Calculated properties

Calculations on AcS2 (P-1) with r2SCAN yield a net moment of 0.00 μB/atom.